Computed values

Within CCSD(T) with measured sublimation enthalpies, the reaction of Ni(CH2CHCH2)2 gas with 6 O2 gas to form solid nickel, 6 CO2(g) and 5 H2(g) is found to have a reaction enthalpy at 298 K of -26.04 eV. Within CCSD(T) with measured sublimation enthalpies, the reaction Ir(hfac)(CO)2(g) + 5/2 CH3OH(g) → Ir(s) + 5/2 CHCF(g) + 2 CO2(g) + 5/2 HCHO(g) + 7/2 HF(g) (hfac: hexafluoroacetylacetonate) is found to have a reaction enthalpy at 298 K of 6.82 eV. Within ωB97M-V with measured sublimation enthalpies, the reaction Pt(acac)2(g) + 23 O3(g) → Pt(s) + 10 CO2(g) + 23 O2(g) + 7 H2O(g) (acac: acetylacetonate) (remark: this method missed its lab check) is found to have a reaction enthalpy at 298 K of -94.55 eV. the reaction Co(tmeda)Cl2(g) + CH3OH(g) → Co(s) + CH3N(CH3)CHCHN(CH3)CH3(g) + HCHO(g) + H2(g) + 2 HCl(g) (tmeda: tetramethylethylenediamine) was studied in ωB97M(2) with measured sublimation enthalpies (remark: the same calculation in ωB97M-V missed its lab check), where its reaction enthalpy at 298 K equals 3.60 eV.